r2SCAN ΔSCF on r2SCAN+rVV10 geometries run on hexagonal La2O3(0001) hydroxylated to 10.0 OH groups/nm², surface O atom (bonded to 2 La, and to Ta of the adsorbate; 0.2 Å above the adsorbate-free surface's top heavy atom) beside the adsorbed product of the step O-H* + TaCl5 → O-TaCl4* + HCl, coverage 0.83 per nm² (remark: its lab check passed, but had no case like this; one of several forms of this termination; the surface is metastable, as it has a lower form; the product may have lower forms; a little less sure, as it converged slowly) finished: core-level O 1s binding energy (from the vacuum level of the adsorbate-free surface, calibrated to one measured line) = 535.72 eV
PBEsol on HSE06 geometries run on alpha-quartz SiO2 [P3_221], defect pair of Si-site Hf and O-site F (HfSi–FO), charge 0, spin 1/2, about C1 symmetry, nucleus: Hf with 3 O at 1.91 to 1.92 Å and 1 F at 1.99 Å, part of the defect, 2.94 Å from the atom with the most spin (remark: this charge is never the stable one) finished: net spin on the atom (in its Voronoi cell) = 0.149 electrons
r2SCAN-D4//ωB97X-D3(BJ) run on gas-phase oxidative-addition pathway from IrH(CO)3 + CH3OH to IrH2(CH3O)(CO)3 (remark: the same calculation in ωB97M-V missed its lab check on transition metals' reaction enthalpies) finished: reaction enthalpy at 298 K = -5.9 kJ/mol
PBEsol ΔSCF on r2SCAN+rVV10 geometries run on clean β-Ga2O3(010) surface, surface Ga atom (bonded to 3 O, and to Cl of the adsorbate; 0.2 Å below the adsorbate-free surface's top heavy atom; one of 2 alike) beside reacted BCl3 (split into BCl2 (on Ga and O) and Cl (on Ga)), coverage 0.73 per nm² (remark: its lab check passed, but had no case like this; the surface is metastable, as it has a lower form; other products may be lower) finished: core-level Ga 2p3/2 binding-energy shift (relative to the substrate's own line) = 0.13 eV
ωB97M-V//r2SCAN+rVV10 run on WCl5 adsorbed on bare β-Si3N4(0001), coverage 0.67 per nm², intact (remark: not checked against measurements; partly dissociated, with a bond stretched by over 18%; the surface is metastable, as it has a lower form) finished: adsorption energy (negative if bound) = -5.26 eV
harmonic transition-state theory on r2SCAN+rVV10//rev-vdW-DF2 run on reaction Al(N(CH3)3)* → Al* + N(CH3)3* on Al/Cu-terminated θ-CuAl2(101) (remark: the same calculation in rev-vdW-DF2 missed its lab check on barriers) finished: log10 of the forward rate constant in s⁻¹ (200 °C) = 4.5, log10 of the forward rate constant in s⁻¹ (300 °C) = 6.0, log10 of the forward rate constant in s⁻¹ (400 °C) = 7.1, log10 of the backward rate constant in s⁻¹ (300 °C, per site at unit coverages) = 6.7
PBE0-D3(BJ)//ωB97X-D3(BJ) run on gas-phase DEA channel Mn(NH2)(CO)3 + e⁻ → Mn(CO)3 + NH2⁻ (remark: not checked against measurements; the double hybrid and the other functionals disagree) finished: thermochemical threshold energy at 0 K = 2.50 eV
r2SCAN run on GaAs, defect pair of interstitial H and As-site S (H_i–S_As), net spin 0 μB at charge +2 and 1 μB at charge +1, in a metastable form at charge +2 (remark: one charge is never the lowest (negative U); the pair isn't bound at some charges; the carrier changes its orbital on the way; such barriers missed their lab check, and real ones can be far lower) finished: Marcus capture barrier (electron capture at charge +2) = 0.00 eV, classical capture barrier from the configuration-coordinate curves (hole capture at charge +1) = 0.09 eV, Marcus capture barrier (hole capture at charge +1) = 0.05 eV
PBEsol (partly with r2SCAN force constants) + T-matrix and Boltzmann transport run on baddeleyite-type HfO2, Hf-site Cr (CrHf), charge -1, 3 unpaired electrons, no free-carrier scattering, 1e20 defects/cm³, averaged over directions (remark: the same calculation in r2SCAN missed its lab check on dopants that give free carriers; the defect's scattering is probably a little low; leaves out scattering by the defect's spin or reorientation; the host's anharmonic force constants fit less well than usual) finished: lattice thermal conductivity at 300 K (with only the defect's force-constant change) = 11.8 W/(m K)
PBEsol on r2SCAN geometries run on additional molybdenum atom in the amorphous Ge2As3Se5 matrix, mean over cells' lowest sites (remark: not checked against measurements; a learned potential made the glass; the guest binds to a flaw of the glass in some cells; this method may prefer other sites; inside a band) finished: transition level above valence band (+3/0) = -0.06 eV
optB88-vdW//rev-vdW-DF2 run on SiHI2 adsorbed on the TiSi2 (131) facet terminated by silicon and titanium (C54 structure, a axis shortest, c axis longest) (remark: the same calculation in rev-vdW-DF2 missed its lab check; some starts fell apart, so it may be short-lived) finished: formation energy (against HI(g), SiH4(g) and H2(g)) = -3.91 eV
PBEsol run on zinc-blende ZnS(110), with one H2S for each top Zn, a third of them split into SH and H, band of the free S-H stretch of weakly hydrogen-bonded SH2 bonded to Zn (one mode per cell) at the reacting site after the step S-H* + HfCl4 → S-HfCl3* + HCl, 1.2 nm² cell (remark: not checked against measurements; the product may have lower forms) finished: infrared intensity (per cell, field normal to the surface) = 0.3 km/mol
PBEsol ΔSCF on HSE06 geometries run on SiO2 on 4H-SiC(1-100), Si atom (bonded to 4 O at 1.58 to 1.84 Å; 3.2 Å from the defect's centre; 5.9 Å into the amorphous SiO2 from the other interface) at an O vacancy (charge +2; 4.6 Å into the amorphous SiO2 from the interface) in a stack (remark: atoms' shifts narrowly missed their lab check; one small model of the interface; atoms move off their sites; a final state kept from drawing electrons into an empty level; the frozen core made Si's shifts 12% too large in test molecules; includes this model's interface dipole; not converged with the cell's size) finished: core-level Si 2p binding-energy shift (relative to the mean line inside the 4H-SiC without the defect) = 4.56 eV, initial-state part of the Si 2p shift (relative to the mean line inside the 4H-SiC without the defect) = 3.08 eV
HSE06//r2SCAN+rVV10 run on initially clean α-Al2O3(0001) surface with 7.3 O atoms per nm² each replaced by 2 F, 1.37 nm² cell (remark: a rebuilt layer, which a real surface needn't reach) finished: lowest unoccupied level of the slab's upper half (relative to vacuum) = -2.12 eV
rev-vdW-DF2 run on adsorbate cyclo[CH(SiH)CHCHCHCH] on a Ti5Si3(0001) slab with Si and Ti both in the terminating layer (remark: the program warned about an electronic state; some starts fell apart, so it may be short-lived) finished: net Bader charge on the adsorbate = -1.14 e, work function change on adsorption (one adsorbate per 1.44 nm²) = -0.44 eV, highest harmonic wavenumber of the adsorbate = 3104 cm-1
r2SCAN run on non-crystalline In-Zn oxide of metal composition In:Zn = 1:3, 14 O atoms (those within 4 Å of the defect) at an O vacancy holding one H (charge -1; as H on metal; the missing O was bonded to 1 In and 3 Zn; nearest metals In at 1.7 Å, Zn at 1.9 Å, Zn at 2.0 Å, Zn at 2.2 Å and Zn at 3.1 Å) (remark: not checked against measurements; a learned potential made the glass; it may ionize in a larger cell; metals trap two of the electrons, and in HSE06 such forms are almost never as stable as charge +1; without the cell's charged background, about 0.2 eV higher per unit of positive charge) finished: mean initial-state O 1s binding-energy shift (relative to the same atoms without the defect) = -0.09 eV